DFT results

GaAl2PAs2 [P3m1], (11-20) surface, 7.9 Å film; DFT-PBEsol; electron affinity 4.3 eV
HgZn2SeTe2 [#44], (100) facet, thickness t = 6.4 Å; DFT-PBEsol; electron affinity 4.0 eV
vanadium rhenium selenide (VReSe4), 2D slab; DFT-HSE06; electron affinity 4.0 eV
AlB2N3 [#119], (100) facet, thickness t = 4.1 Å; DFT-PBEsol; electron affinity 5.3 eV
Ca2SbCl [#156], (11-20) facet, thickness t = 11.4 Å; DFT (LDA); electron affinity 3.1 eV
In3Al2As2Sb3 [Imm2], (100) surface, 6.7 Å film; DFT-PBE; electron affinity 4.6 eV
indium gallium aluminum antimonide (InGaAlSb3) [#156], (11-20) facet, thickness t = 6.6 Å; DFT-HSE06; electron affinity 4.5 eV
lithium chloride (LiCl), (110) slab, approximately 7 Å thick; DFT-r2SCAN; electron affinity 1.2 eV